Calculations on GdNb<sub>2</sub>Mo<sub>2</sub>H<sub>4</sub> (gadolinium niobium molybdenum hydride) in I4/mmm, No. 139 with r2SCAN yield a mass density of 8.40 g cm⁻³, a cohesive energy of 4.45 eV/atom and a Fermi-level density of states of 0.418 per eV per atom.
Calculations on Cs<sub>2</sub>K<sub>2</sub>NiO<sub>4</sub> (cesium potassium nickel oxide) in Pmmn, No. 59 with r2SCAN (remark: the magnetic order is undecided) yield a magnetization M of 0.44 Bohr magnetons per atom.